Calculated properties

hexagonal WC [P-6m2, hexagonal], substrate-free layer, 0.71 nm thick, parallel to the (0001) plane, 5 atomic layers, both faces W-terminated, with 6.8 O atoms/nm² adsorbed in an ordered layer on the top face by RPBE on rescaled r2SCAN geometries (remark: this method missed its lab check on elements' work functions) -> electron work function W, mean of the top and bottom sides 4.98 eV
adlayer of dmap on Al-terminated Ni2Al3(10-11), 1.21 nm² cell, dmap: 1-dimethylamino-2-propoxide by rev-vdW-DF2 (remark: lies above a mixture of thinner and denser layers in rev-vdW-DF2) -> eΦ at an adsorbate coverage of 3.3 per nm² 2.33 eV, layer-averaged Bader charge of the adsorbates at a surface density of 3.3 nm⁻² -0.99 e
adlayer of N(CH3)2 on the Al-terminated (110) surface of D0₂₃-type ZrAl3, 1.47 nm² cell by rev-vdW-DF2 (remark: the surface itself rearranges; may be far too high, as forms that rebuild the surface were set aside) -> eΦ at an adsorbate coverage of 6.8 per nm² 3.10 eV, layer-averaged Bader charge of the adsorbates at a surface density of 6.8 nm⁻² -0.90 e
H/Ag(111) with 1.2 H atoms nm⁻² adsorbed on the originally clean surface, 0.86 nm² cell by rev-vdW-DF2//r2SCAN+rVV10 (remark: r2SCAN+rVV10 missed its lab check on level shifts) -> electron work function 4.76 eV, change in surface work function compared with the surface before modification 0.02 eV
tetragonal Os2Al3 [I4/mmm, tetragonal], suspended 0.77 nm diameter [110]-oriented nanowire, 15 atoms per repeat, as Al9Os6 by r²SCAN (remark: this method missed its lab check on elements' work functions; magnetic here, unlike the bulk, perhaps spuriously) -> Φ 4.45 eV
CoSi2(111) with an Si-Co-Si surface trilayer, originally bare, with an adsorbed S density of 3.6 atoms nm⁻², 1.10 nm² cell by rev-vdW-DF2//r2SCAN+rVV10 (remark: a rebuilt layer, which a real surface needn't reach) -> electron work function 5.32 eV, change in surface work function compared with the surface before modification 0.02 eV
trigonal Cu2Al3 [P-3m1, trigonal], suspended 0.86 nm diameter [0001]-oriented nanowire, 20 atoms per repeat, as Al12Cu8 by r²SCAN (remark: this method missed its lab check on elements' work functions) -> Φ 4.63 eV
NbN(100), initially unterminated, after 1.3 N/nm² were exchanged for 3 Cl each, 0.78 nm² cell by rev-vdW-DF2//r2SCAN+rVV10 -> electron work function 5.41 eV, change in surface work function compared with the surface before modification 1.85 eV
W(110)-(2×1)-O (0.5 ML, threefold hollow sites) after adsorption of 7.1 F atoms/nm², 1.13 nm² cell by rev-vdW-DF2//r2SCAN+rVV10 (remark: a rebuilt layer, which a real surface needn't reach; r2SCAN+rVV10 missed its lab check on level shifts) -> electron work function 6.20 eV, change in surface work function compared with the surface before modification 0.93 eV
initially bare Ir(100), after adsorbing 6.8 O per nm², 1.18 nm² cell by RPBE//r2SCAN+rVV10 (remark: r2SCAN+rVV10 missed its lab check on level shifts) -> electron work function 6.03 eV, change in surface work function compared with the surface before modification 0.63 eV
Cl/Pd(111) with 7.6 Cl atoms nm⁻² adsorbed on the originally clean surface, 0.79 nm² cell by RPBE//r2SCAN+rVV10 (remark: its electronic state is in doubt; r2SCAN+rVV10 missed its lab check on level shifts; r2SCAN+rVV10's magnetism here may be an artefact) -> electron work function 5.93 eV, change in surface work function compared with the surface before modification 0.91 eV
tetragonal MoSi2 [I4/mmm, tetragonal], suspended 2 nm diameter [110]-oriented nanowire, 106 atoms per repeat, as Mo36Si70 by r²SCAN (remark: this method missed its lab check on elements' work functions; magnetic here, unlike the bulk, perhaps spuriously) -> Φ 4.36 eV